Calculated properties

K6Cu2IBr3 [C2]
functional: r2SCAN+D4
remark: doubtful
harmonic mean of the directional hole effective masses: 2.156 m₀

HgMg$_{3}$S$_{2}$Se$_{4}$Zn$_{2}$ [P1]
functional: r2SCAN meta-GGA
remark: doubtful
harmonic mean of the directional hole effective masses: 0.446 m₀

Be$_{4}$O$_{7}$S [F$\bar{4}$3m]
functional: PBEsol+D3
remark: doubtful
harmonic mean of the directional hole effective masses: 1.381 m₀

Cl$_{2}$PtTe [P$\bar{1}$]
functional: r2SCAN+rVV10
remark: doubtful
harmonic mean of the directional hole effective masses: 1.291 m₀

AgSn2Br5 [C2/c]
functional: r2SCAN meta-GGA
harmonic mean of the directional hole effective masses: 1.309 m₀

AuSSeY [Cmm2]
functional: BEEF-vdW
remark: doubtful
harmonic mean of the directional hole effective masses: 0.597 m₀

AlInO$_{6}$TiZn [R3]
functional: DFT-LDA
harmonic mean of the directional hole effective masses: 1.700 m₀
formation energy referenced to the R3 phases of ZnIn$_{2}$TiO$_{6}$ and ZnAl$_{2}$TiO$_{6}$: 27.83 meV per atom

AsB$_{6}$N$_{5}$ [P31m]
functional: r2SCAN meta-GGA
harmonic mean of the directional hole effective masses: 0.628 m₀
highest Γ-point phonon frequency of the simulation cell: 1045 cm⁻¹
formation energy referenced to the P63mc phases of BN and BAs: 451.7 meV per atom

Au$_{2}$BGaS$_{4}$ [I$\bar{4}$]
functional: mTASK
harmonic mean of the directional hole effective masses: 0.807 m₀

CdSbP [C2]
functional: LAK
harmonic mean of the directional hole effective masses: 0.205 m₀

ordered TlHf$_{0.5}$Zr$_{0.5}$S$_{2}$Cl [Pm]
functional: HISS
remark: doubtful
harmonic mean of the directional hole effective masses: 0.634 m₀

Hg$_{3}$SnTe$_{5}$Zn [R3m]
functional: SOGGA11
harmonic mean of the directional hole effective masses: 0.760 m₀

BeCdSe$_{4}$Zn$_{2}$ [P$\bar{4}$2m]
functional: PBEsol+U
harmonic mean of the directional hole effective masses: 0.272 m₀

ordered In$_{0.2}$Al$_{0.4}$Ga$_{0.4}$P$_{0.2}$As$_{0.8}$ [Cm]
functional: r2SCAN meta-GGA
harmonic mean of the directional hole effective masses: 0.210 m₀
highest Γ-point phonon frequency of the simulation cell: 407.7 cm⁻¹
formation energy referenced to the Cm phases of InAl$_{4}$PAs$_{4}$ and InGa$_{4}$PAs$_{4}$: 0.863 meV per atom

Cs$_{2}$P$_{2}$Pt [Cmcm]
functional: HSE06 hybrid DFT
remark: doubtful
harmonic mean of the directional hole effective masses: 1.114 m₀

CdCu$_{2}$I$_{4}$ [P$\bar{4}$2m]
functional: GFN1-xTB (tight binding)
harmonic mean of the directional hole effective masses: 1.005 m₀
VRH shear modulus G: 10.64 GPa
E$_{VRH}$: 27.54 GPa
C$_{11}$: 30.94 GPa
C$_{12}$: 18.43 GPa

CdCsP [P6$_{3}$/mmc]
functional: DFT (PBEsol)
harmonic mean of the directional hole effective masses: 0.086 m₀
VRH shear modulus G: 19.94 GPa
E$_{VRH}$: 49.50 GPa
C$_{11}$: 82.92 GPa
C$_{12}$: 30.72 GPa

ordered NaKS$_{0.5}$Se$_{0.5}$ [P4mm]
functional: AK13
remark: doubtful
harmonic mean of the directional hole effective masses: 3.241 m₀

BaN$_{2}$Ti [P4/nmm]
functional: GAM
harmonic mean of the directional hole effective masses: 0.835 m₀
VRH shear modulus G: 46.72 GPa
E$_{VRH}$: 120.0 GPa
C$_{11}$: 168.0 GPa
C$_{12}$: 111.9 GPa

BaBi$_{2}$Te$_{4}$ [R$\bar{3}$m]
functional: r2SCAN+rVV10
harmonic mean of the directional hole effective masses: 0.329 m₀

ordered BeTe$_{0.75}$S$_{0.25}$ [Pm]
functional: mBJ
harmonic mean of the directional hole effective masses: 0.389 m₀

B$_{2}$Ga$_{3}$P$_{5}$ [Imm2]
functional: r2SCAN meta-GGA
harmonic mean of the directional hole effective masses: 0.246 m₀

In$_{2}$S$_{5}$Sn [P1]
functional: DFT-LDA
harmonic mean of the directional hole effective masses: 0.515 m₀

Cs2CaCl2I2 [I4/mmm]
functional: r2SCAN meta-GGA
harmonic mean of the directional hole effective masses: 1.309 m₀

O$_{4}$PTa [Cm]
functional: TASK
harmonic mean of the directional hole effective masses: 1.865 m₀

Cu$_{2}$SSeSiTe [P2$_{1}$]
functional: r2SCAN meta-GGA
harmonic mean of the directional hole effective masses: 0.609 m₀

Al$_{3}$As$_{2}$P [P3m1]
functional: AM05
harmonic mean of the directional hole effective masses: 0.343 m₀

SSe$_{2}$Te$_{3}$Zn$_{6}$ [Pm]
functional: r2SCAN meta-GGA
harmonic mean of the directional hole effective masses: 0.273 m₀

AlLiS$_{4}$Sn [I$\bar{4}$]
functional: HISS
remark: doubtful
harmonic mean of the directional hole effective masses: 1.681 m₀

OSb$_{2}$Se$_{2}$ [C2/m]
functional: HSE06+D3(BJ)
remark: doubtful
harmonic mean of the directional hole effective masses: 0.643 m₀

O$_{6}$PbSW [P3]
functional: DFT (PBEsol)
remark: doubtful
harmonic mean of the directional hole effective masses: 2.358 m₀

Li2HgSiS2Se2 [Fmm2]
functional: HSE06 hybrid DFT
remark: doubtful
harmonic mean of the directional hole effective masses: 0.965 m₀